At the DFT-r2SCAN level, Cs4(HSeO4)2(H3AsO4)(SeO4) in P21 shows a stiffness coefficient c44 of 9.3 GPa, a stiffness coefficient c55 of 8.2 GPa, a stiffness coefficient c66 of 7.5 GPa, a stiffness coefficient c15 of 2.6 GPa, a stiffness coefficient c25 of -3.1 GPa and a stiffness coefficient c35 of 1.9 GPa. According to DFT-r2SCAN, Ca2Pd2In3 in C2/m, no. 12 has a stiffness coefficient c11 of 86.4 GPa, a stiffness coefficient c12 of 44.4 GPa, a stiffness coefficient c13 of 40.3 GPa, a stiffness coefficient c22 of 116 GPa, a stiffness coefficient c23 of 62.6 GPa and a stiffness coefficient c33 of 113 GPa. According to DFT-r2SCAN, SrPtGa in P213 has a stiffness coefficient c11 of 76.0 GPa, a stiffness coefficient c12 of 58.4 GPa and a stiffness coefficient c44 of 16.9 GPa. At the r2SCAN+rVV10 level, La6GeP2Te3 in C2/m, no. 12 shows a stiffness coefficient c44 of 66.4 GPa, a stiffness coefficient c55 of 31.8 GPa, a stiffness coefficient c66 of 26.1 GPa, a stiffness coefficient c15 of 19.1 GPa, a stiffness coefficient c25 of -10.9 GPa and a stiffness coefficient c35 of -8.7 GPa. According to r2SCAN+rVV10, Sr2P2S6·10H2O in P-1 has a stiffness coefficient c24 of 0.3 GPa, a stiffness coefficient c25 of -2.1 GPa, a stiffness coefficient c26 of 0.2 GPa, a stiffness coefficient c34 of -1.8 GPa, a stiffness coefficient c35 of -7.7 GPa and a stiffness coefficient c36 of 1.2 GPa. According to r2SCAN+rVV10, C7H5CuN6S in P21/c, no. 14 has a stiffness coefficient c44 of 6.4 GPa, a stiffness coefficient c55 of 17.2 GPa, a stiffness coefficient c66 of 7.6 GPa, a stiffness coefficient c15 of -21.1 GPa, a stiffness coefficient c25 of -10.7 GPa and a stiffness coefficient c35 of -4.1 GPa. According to r2SCAN+U, BaCaCo2Fe2O7 in P1, no. 1 has a stiffness coefficient c24 of 1.0 GPa, a stiffness coefficient c25 of -0.6 GPa, a stiffness coefficient c26 of 1.5 GPa, a stiffness coefficient c34 of 0.2 GPa, a stiffness coefficient c35 of -0.1 GPa and a stiffness coefficient c36 of 1.2 GPa. At the r2SCAN+rVV10 level, C18H20N4NiO6 in P-1 shows a stiffness coefficient c24 of -2.2 GPa, a stiffness coefficient c25 of 1.8 GPa, a stiffness coefficient c26 of 10.6 GPa, a stiffness coefficient c34 of -7.9 GPa, a stiffness coefficient c35 of -3.7 GPa and a stiffness coefficient c36 of -5.6 GPa. At the r2SCAN+rVV10 level, CaIn4Se7 in Pmn21, no. 31 shows a stiffness coefficient c11 of 40.1 GPa, a stiffness coefficient c12 of 14.5 GPa, a stiffness coefficient c13 of 9.0 GPa, a stiffness coefficient c22 of 42.8 GPa, a stiffness coefficient c23 of 3.5 GPa and a stiffness coefficient c33 of 35.3 GPa. At the DFT-r2SCAN level, Sr2ZrNbO6 in P4/mmm, no. 123 shows a stiffness coefficient c11 of 357 GPa, a stiffness coefficient c12 of 86.7 GPa, a stiffness coefficient c13 of 88.2 GPa, a stiffness coefficient c33 of 339 GPa, a stiffness coefficient c44 of 70.3 GPa and a stiffness coefficient c66 of 70.6 GPa. At the DFT-r2SCAN level, CaCuAl6 in P4/mmm shows a stiffness coefficient c11 of 141 GPa, a stiffness coefficient c12 of 20.5 GPa, a stiffness coefficient c13 of 57.0 GPa, a stiffness coefficient c33 of 139 GPa, a stiffness coefficient c44 of 60.5 GPa and a stiffness coefficient c66 of 44.4 GPa. At the DFT-r2SCAN level, Zn2O(SO4) in C2/m, no. 12 shows a stiffness coefficient c46 of 16.4 GPa. According to DFT-r2SCAN, CuNbN2 in R-3m has a stiffness coefficient c11 of 368 GPa, a stiffness coefficient c12 of 94.6 GPa, a stiffness coefficient c13 of 125 GPa, a stiffness coefficient c33 of 502 GPa, a stiffness coefficient c44 of 14.6 GPa and a stiffness coefficient c14 of -0.1 GPa. At the r2SCAN+U+rVV10 level, C2H6CoO6 in P21/c, no. 14 shows a stiffness coefficient c46 of -2.4 GPa. At the DFT-r2SCAN level, Na4UO2(CO3)3 in Cc shows a stiffness coefficient c11 of 98.0 GPa, a stiffness coefficient c12 of 37.6 GPa, a stiffness coefficient c13 of 20.0 GPa, a stiffness coefficient c22 of 101 GPa, a stiffness coefficient c23 of 19.1 GPa and a stiffness coefficient c33 of 65.1 GPa. According to DFT-r2SCAN, Ti2Co2Pt2ZnAl in P-4m2, no. 115 has a stiffness coefficient c11 of 322 GPa, a stiffness coefficient c12 of 82.8 GPa, a stiffness coefficient c13 of 156 GPa, a stiffness coefficient c33 of 247 GPa, a stiffness coefficient c44 of 124 GPa and a stiffness coefficient c66 of 47.4 GPa. At the r2SCAN+U level, CaMn2(P2O7)2 in P1, no. 1 shows a stiffness coefficient c44 of 30.5 GPa, a stiffness coefficient c55 of 28.0 GPa, a stiffness coefficient c66 of 39.8 GPa, a stiffness coefficient c14 of -7.4 GPa, a stiffness coefficient c15 of -1.9 GPa and a stiffness coefficient c16 of 16.5 GPa. At the r2SCAN+rVV10 level, ZnC2H6 in P21/c, no. 14 shows a stiffness coefficient c46 of -4.1 GPa. At the DFT-r2SCAN level, NaAc(CO3)2 in Pmc21, no. 26 shows a stiffness coefficient c44 of 32.2 GPa, a stiffness coefficient c55 of 31.2 GPa and a stiffness coefficient c66 of 20.6 GPa. At the DFT-r2SCAN level, YSnGe in Cmcm, no. 63 shows a stiffness coefficient c11 of 138 GPa, a stiffness coefficient c12 of 47.7 GPa, a stiffness coefficient c13 of 58.0 GPa, a stiffness coefficient c22 of 85.9 GPa, a stiffness coefficient c23 of 41.7 GPa and a stiffness coefficient c33 of 142 GPa. At the r2SCAN+rVV10 level, CuSbF5 in C2/c, no. 15 shows a stiffness coefficient c46 of -1.9 GPa. At the r2SCAN+rVV10 level, NiCoSe4 in P2/m, no. 10 shows a stiffness coefficient c11 of 62.6 GPa, a stiffness coefficient c12 of 33.8 GPa, a stiffness coefficient c13 of 36.6 GPa, a stiffness coefficient c22 of 163 GPa, a stiffness coefficient c23 of 67.0 GPa and a stiffness coefficient c33 of 167 GPa. At the r2SCAN+rVV10 level, MgBeSn2As4 in I-4, no. 82 shows a stiffness coefficient c11 of 88.4 GPa, a stiffness coefficient c12 of 47.8 GPa, a stiffness coefficient c13 of 46.8 GPa, a stiffness coefficient c33 of 97.7 GPa, a stiffness coefficient c44 of 42.9 GPa and a stiffness coefficient c66 of 43.7 GPa. According to r2SCAN+rVV10, ordered Sn0.5Ge0.5Se in P21/m, no. 11 has a stiffness coefficient c46 of 3.4 GPa. According to DFT-r2SCAN, Ag2VO2(AsO4) in P-1, no. 2 has a stiffness coefficient c11 of 108 GPa, a stiffness coefficient c12 of 63.4 GPa, a stiffness coefficient c13 of 39.2 GPa, a stiffness coefficient c22 of 183 GPa, a stiffness coefficient c23 of 42.7 GPa and a stiffness coefficient c33 of 77.8 GPa. At the DFT-r2SCAN level, Y3Ru3Zn8 in Immm, no. 71 shows a stiffness coefficient c44 of 42.6 GPa, a stiffness coefficient c55 of 52.4 GPa and a stiffness coefficient c66 of 61.6 GPa. At the DFT-r2SCAN level, Ti2Mn2Ir2ZnAl in P-4m2, no. 115 shows a stiffness coefficient c11 of 307 GPa, a stiffness coefficient c12 of 50.1 GPa, a stiffness coefficient c13 of 138 GPa, a stiffness coefficient c33 of 222 GPa, a stiffness coefficient c44 of 108 GPa and a stiffness coefficient c66 of 12.5 GPa. According to DFT-r2SCAN, Zr3RhIr2 in Immm, no. 71 has a stiffness coefficient c11 of 217 GPa, a stiffness coefficient c12 of 197 GPa, a stiffness coefficient c13 of 139 GPa, a stiffness coefficient c22 of 266 GPa, a stiffness coefficient c23 of 145 GPa and a stiffness coefficient c33 of 279 GPa. At the DFT-r2SCAN level, SrCu2Sn2 in C2/m, no. 12 shows a stiffness coefficient c11 of 97.9 GPa, a stiffness coefficient c12 of 34.2 GPa, a stiffness coefficient c13 of 32.4 GPa, a stiffness coefficient c22 of 111 GPa, a stiffness coefficient c23 of 45.8 GPa and a stiffness coefficient c33 of 128 GPa. At the r2SCAN+rVV10 level, C14H14CuN8O12 in P-1, no. 2 shows a stiffness coefficient c11 of 28.2 GPa, a stiffness coefficient c12 of 15.3 GPa, a stiffness coefficient c13 of 14.1 GPa, a stiffness coefficient c22 of 58.9 GPa, a stiffness coefficient c23 of 28.0 GPa and a stiffness coefficient c33 of 53.6 GPa. According to r2SCAN+rVV10, C8H24Br3N4O4Pd in C2, no. 5 has a stiffness coefficient c46 of -1.0 GPa. At the DFT-r2SCAN level, FeSi3 in P21/m, no. 11 shows a stiffness coefficient c11 of 366 GPa, a stiffness coefficient c12 of 94.8 GPa, a stiffness coefficient c13 of 68.4 GPa, a stiffness coefficient c22 of 312 GPa, a stiffness coefficient c23 of 60.0 GPa and a stiffness coefficient c33 of 285 GPa.